r2SCAN+D4 gives LiHS (space group Ama2) (on the lattice of LiHSe) a static dielectric constant of 5.7.
MS0 predicts that InScCu4 (space group F-43m) has a density of states within about 0.2 eV of the Fermi level of 0.097 states/eV per atom.
DFT (LDA) predicts that W2Ti3C5 (tungsten titanium carbide) (space group P-6m2, #187) has a volume of 10.2 Å³/atom.
hybrid DFT (HSE06) predicts that ordered Hf0.5Ti0.5C (space group Pmmn, #59) has a bulk modulus of 257 GPa.
DFT (r2SCAN) gives CuO (copper oxide) (space group P42/mmc, #131) a resistivity from phonons at 300 K (in the basal plane) of 47.77 μΩ cm, a resistivity from phonons at 300 K (along c) of 23.99 μΩ cm, an electron-phonon coupling constant λ of 0.464 and an electrons' mean free path at 300 K of 3.506 nm.
WC predicts that Al5Si (aluminum silicide) (space group Cmmm, #65) (remark: doubtful: it includes the strain energy of another functional's geometry) has a formation energy of 0.05 eV/atom.
DFT (r2SCAN) predicts that the Ti-Mo-Au compound Ti5MoAu2 (space group P-4m2, #115) has a resistivity from phonons at 300 K (in the basal plane) of 46.07 μΩ cm, a resistivity from phonons at 300 K (along c) of 83.66 μΩ cm, an electron-phonon coupling constant λ of 0.403 and an electrons' mean free path at 300 K of 3.515 nm.
HSEsol gives the Y-Co-Cu compound Y2Co2Cu (space group Immm, #71) (remark: doubtful) a lowest optical phonon at the zone centre (negative if imaginary) of -638.5 cm⁻¹.
DFT (r2SCAN) gives Hf4C2SbTe (space group P-6m2, #187) a formation energy of -0.91 eV/atom.
SCAN gives MgTiFe4 (space group F-43m) (remark: doubtful) a net magnetic moment of 1.27 μB/atom.
MACE-MPA-0 (machine-learned potential) predicts that Zr2SiP3 (space group P-4m2) has a volume of 16.5 Å³/atom.
DFT (PBEsol) predicts that ordered Cd0.2Zn0.8S0.6Te0.4 (space group R3m, #160) has a formation energy of -0.57 eV/atom.
DFT (LDA) gives InSb3SeTe5 (space group R3m) a volume of 29.5 Å³/atom.
optB88-vdW gives Pb2TeBr2 (space group R-3m, #166) a hole mass (harmonic mean over directions) of 0.699 m_e, a shear modulus (Hill average) of 11.32 GPa, a Young's modulus (Hill average) of 29.11 GPa, an elastic constant C11 of 44.68 GPa and an elastic constant C12 of 14.04 GPa.
PET-OMAD-S (machine-learned potential) predicts that Os3RuSe8 (osmium ruthenium selenide) (space group R-3, #148) has a shear modulus (Hill average) of 99.45 GPa, a Young's modulus (Hill average) of 246.1 GPa, a highest zone-centre vibration of the computed cell of 265.5 cm⁻¹, an energy of mixing from RuSe2 and OsSe2 in the Pa-3 structure of -0.795 meV/atom, a Poisson's ratio (Hill average) of 0.237 and a longitudinal speed of sound in a polycrystal of 5.272 km/s.
DFT (PBEsol) predicts that SnGeSi4 (space group P3m1, #156) (remark: without LO-TO splitting) has a highest zone-center phonon frequency of 469 cm-1.
DFT (PBEsol) predicts that ZnGeAs2 (space group R3m) (on the lattice of ZnSnAs2) has a density of states within about 0.2 eV of the Fermi level of 0.194 states/eV per atom, a mean Fermi velocity of 4.319 10⁵ m/s, a Drude plasma energy (along c) of 1.829 eV, a resistivity times mean free path, ρλ (mean over directions) of 53.50 10⁻¹⁶ Ω m², a resistivity times mean free path, ρλ (in the basal plane) of 47.97 10⁻¹⁶ Ω m² and a resistivity times mean free path, ρλ (along c) of 69.55 10⁻¹⁶ Ω m².
PET-MAD-S 1.6 (machine-learned potential) gives ordered Cd0.6Zn0.4Se0.8Te0.2 (space group Cm, #8) (remark: without LO-TO splitting) a highest zone-center phonon frequency of 211 cm-1.
rMS-RPBEl gives ordered Cs0.5Rb0.5PbBr3 (space group Pmn21, #31) (remark: doubtful: it relaxed to a cell whose proportions differ from the given one's by over 8%) a formation energy of -1.28 eV/atom.
M06-SX gives β-TeO3 (+1% axial strain in the [0001] direction) a calculated smallest direct gap of 3.342 eV.
PBEsol+DMFT gives the Ti-Ru-Cu compound Ti3RuCu4 (space group P4/mmm, #123) a largest lasting moment of a d shell in the paramagnet of 0.304 μB, a largest instantaneous moment of a d shell of 1.688 μB and a mass enhancement of the quasiparticles of 1.264.
DD-RSH-CAM gives ordered CdS0.6Se0.4 (space group I-4m2, #119) (-2% axial strain in the [001] direction) a calculated band gap of 2.21 eV.
DFT (r2SCAN) predicts that LiRu2B2 (lithium ruthenium boride) (space group P4/mbm, #127) has a density of 8.009 g/cm³, a mean distance to the nearest neighbour of 2.123 Å, a lattice constant a of 5.773 Å, a lattice constant c of 2.870 Å and a mean distance from the Li site to its 14 nearest neighbours of 2.542 Å.
MACE-MPA-0 (machine-learned potential) gives Ca2MgN2 (calcium magnesium nitride) (space group C2/m, #12) (+1% biaxial strain parallel to (001)) (remark: without LO-TO splitting) a highest zone-center phonon frequency of 520 cm-1.
PET-OMat-S (machine-learned potential) gives TaNi3 (space group Pm-3n) a formation energy of -0.27 eV/atom.
DFT (PBEsol) predicts that WMo2Al (space group Ama2) has a density of states within about 0.2 eV of the Fermi level of 0.441 states/eV per atom, a shear modulus (Hill average) of 136.9 GPa, a Young's modulus (Hill average) of 347.0 GPa, a Poisson's ratio (Hill average) of 0.267, a longitudinal speed of sound in a polycrystal of 6.216 km/s and a transverse speed of sound in a polycrystal of 3.504 km/s.
DFT (PBEsol) predicts that Zr2Ir2BiSb (space group P-4m2) has an elastic constant C13 of 111.8 GPa, an elastic constant C33 of 244.3 GPa, an elastic constant C44 of 68.87 GPa, a Poisson's ratio (Hill average) of 0.310, a longitudinal speed of sound in a polycrystal of 4.599 km/s and a transverse speed of sound in a polycrystal of 2.416 km/s.
mBEEF gives Ba2AuN (barium gold nitride) (space group R3m, #160) a volume of 28.6 Å³/atom.
DFT (r2SCAN) gives ordered CoGa0.5Al0.5 (space group P4/mmm, #123) a resistivity from phonons at 300 K (in the basal plane) of 4.621 μΩ cm, a resistivity from phonons at 300 K (along c) of 6.042 μΩ cm, an electron-phonon coupling constant λ of 0.077 and an electrons' mean free path at 300 K of 52.29 nm.
DFT (PBEsol) predicts that D022 MoNi3 (space group I4/mmm) has a bulk modulus of 260 GPa.
PET-OMAD-S (machine-learned potential) predicts that ordered Mg0.5Cd0.5S0.5Se0.5 (space group Pmm2, #25) (at a pressure of 1 GPa) has a mean lattice thermal conductivity at 300 K of 6.244 W/(m K) and a mean lattice thermal conductivity at 300 K with a single isotope of each element of 6.404 W/(m K).
DFT (PBEsol) predicts that HfTa2Al4 (space group I4/mmm) has a shear modulus (Hill average) of 93.72 GPa, a Young's modulus (Hill average) of 231.3 GPa, an elastic constant C11 of 244.0 GPa, an elastic constant C12 of 112.5 GPa, an elastic constant C13 of 78.92 GPa and an elastic constant C33 of 275.8 GPa.